Computed values

Zn incorporated on the In sublattice in bixbyite In2O3 (Ia-3, no. 206) (charge 0, spin 1/2, on the In site with 6 O at a mean 2.19 Å, about C2 symmetry, nucleus: In with 6 O at 2.17 to 2.22 Å, 4.69 Å from the atom with the most spin, mean of 2 alike) was studied in PBEsol on HSE06 geometries (remark: a lower, rearranged state exists), where its NQCC of ¹¹⁵In equals 149 MHz and its net spin within the atom's Voronoi cell equals 0.000 electrons.